First-principles data

r2SCAN predicts that PtSb (P2$_{1}$/m) has a nearest neighbours (Pt–Sb) of 2.72 Å.

r2SCAN predicts that Ag$_{5}$ZnSb (P4/mmm) has a nearest neighbours (Ag–Ag) of 2.85 Å, a nearest neighbours (Ag–Zn) of 2.85 Å and a nearest neighbours (Ag–Sb) of 2.91 Å.

r2SCAN gives CaPtAl4Ge2 (R-3m) a nearest neighbours (Pt–Al) of 2.55 Å, a nearest neighbours (Al–Ge) of 2.56 Å and a nearest neighbours (Ca–Ge) of 3.04 Å.

r2SCAN predicts that Nd$_{2}$Ir$_{7}$ (R$\bar{3}$m) has a nearest neighbours (Ir–Ir) of 2.61 Å and a nearest neighbours (Nd–Ir) of 3.07 Å.

r2SCAN gives Sr$_{2}$AuIn (P2$_{1}$/m) a nearest neighbours (Au–In) of 2.85 Å and a nearest neighbours (Sr–Au) of 3.36 Å.

r2SCAN predicts that Ti$_{3}$Mo (Fm$\bar{3}$m) has a nearest neighbours (Ti–Mo) of 2.78 Å and a nearest neighbours (Ti–Ti) of 2.78 Å.

r2SCAN+U predicts that NiCo2O4 (P4122) has a nearest neighbours (Co–O) of 1.91 Å and a nearest neighbours (Ni–O) of 1.97 Å.

r2SCAN gives BaHg (Pm-3m) a nearest neighbours (Ba–Hg) of 3.61 Å.

r2SCAN gives K$_{2}$Zr$_{2}$O$_{5}$ (Pnna) a nearest neighbours (Zr–O) of 2.03 Å and a nearest neighbours (K–O) of 2.56 Å.

r2SCAN gives CrCo2Ni (P4/mmm) a nearest neighbours (Co–Co) of 2.47 Å and a nearest neighbours (Cr–Ni) of 2.47 Å.

r2SCAN+rVV10 gives ThGeS$_{4}$ (I4$_{1}$/amd) a nearest neighbours (Ge–S) of 2.20 Å and a nearest neighbours (Th–S) of 2.87 Å.

r2SCAN+rVV10 gives Nb$_{3}$Te$_{5}$ (P1) a nearest neighbours (Nb–Te) of 2.70 Å.